When Cs2K4Mn2O7 (space group Pc) is calculated with PBE+U, the magnetization M is 0.0 Bohr magnetons per atom. We ran PBE+U on Ba3Gd2WO9 (space group Immm) and found that its magnetization M is 0.9 Bohr magnetons per atom.